Within r2SCAN, V2MoCu in P4/mmm is found to have a DOS within ~0.2 eV of EF of 0.996 states/eV per atom and a ⟨vF⟩ of 2.775 10⁵ m/s.